A V_{O} center in CaFe2O4-type CaGa2O4 was studied in the study of a defect (r2SCAN, against HSE06's band edges), where its mid-gap formation energy of an O vacancy at the oxygen-poor limit equals 0.32 eV.
CsRb3Y4Ti6O20 (P1) was studied in r2SCAN, where its net magnetic moment equals 0.00 μB per atom.
A neutral V_{O} center in Sr2GaNbO6 (I4/m) was studied in r2SCAN, where its change of the net moment by a vacancy equals 0.00 μB.
Within an estimate of Ce³⁺'s light (r2SCAN+U ΔSCF and a learned potential's force constants, scaled to measurement), Cs2KYH4F2 (I4/mmm) is found to have an estimated energy of Ce³⁺'s 5d-4f emission of 1.84 eV.
Within HSE06, SrTa2As2O9 (R-3m) is found to have a calculated least direct gap of 4.65 eV and a calculated band gap with spin-orbit coupling of 4.56 eV.
NaTe2 (I4/mcm) was studied in r2SCAN, where its density equals 4.91 g/cm³, its cohesive energy equals 2.39 eV/atom and its states at Fermi level equals 0.304 per eV per atom.
Sr2Bi2W3SiO16 (P-4) was studied in r2SCAN+rVV10, where its bulk modulus equals 92 GPa.
Within r2SCAN+rVV10, Th3ReC4 (110) (Pmmm) is found to have a surface energy of 1.60 J/m².
KIn2VN4 (P3121) was studied in r2SCAN, where its net magnetic moment equals 0.00 μB per atom.
Within vdW-DF-cx, Ba3Cu4P2 (P-3m1) is found to have a formation energy of -0.53 eV per atom.
Within r2SCAN+rVV10, MnW6ReSe16 (Amm2) is found to have a shear modulus of 32 GPa and a Young's modulus of 79 GPa.
Within r2SCAN, CoGe2 (Fm-3m) is found to have a volume of 14.6 Å³ per atom.